First-principles data

BiNiSe(100) slab (P2<sub>1</sub>3), sites: 1 by RPA, on RPBE's structures -> RPA adsorption energy of S -0.01 eV
face-centered cubic hafnium metal(111) slab, sites: 1 by RPA, on RPBE's structures -> RPA adsorption energy of S -3.45 eV
MgZr<sub>4</sub>C<sub>3</sub>(0001) slab (R-3m), sites: 1 by RPA, on RPBE's structures -> RPA adsorption energy of S -3.94 eV
shandite Rh<sub>3</sub>Tl<sub>2</sub>S<sub>2</sub>(0001) slab, sites: 1 by RPA, on RPBE's structures -> RPA adsorption energy of S -1.35 eV
Pt<sub>6</sub>Cu<sub>5</sub>In(100) slab (P2/m), sites: 1 by RPA, on RPBE's structures -> RPA adsorption energy of S -2.07 eV